First-principles data

hexagonal Sr2NiCuP2 (space group P-6m2), neutral point defect V_P (next to 3 Cu), 24-site supercell, all Δμ = 0 relative to the elemental phases by BEEF-vdW (remark: doubtful: it includes the strain energy of another functional's geometry) → ΔE_f 3.00 eV
tetragonal MgMoPt6 (space group P4/mmm) by DFT-PBEsol → near-Fermi-level density of states (DOS, window half-width ≈ 0.4 eV) 0.679 states/eV per atom
orthorhombic Sr3Au6Zn3Al2Ga (space group F222) by DFT (r2SCAN) → near-Fermi-level density of states (DOS, window half-width ≈ 0.4 eV) 0.438 states/eV per atom, energy relative to the composition-weighted average of SrAu2ZnGa and SrAu2ZnAl in their I-4m2 forms -1.210 meV atom⁻¹
orthorhombic Rb2CuCl2Br2 (space group Cmce), (001) facet, film thickness 7.1 Å by DFT-PBEsol → largest atomic spin magnetic moment 0.464 Bohr magnetons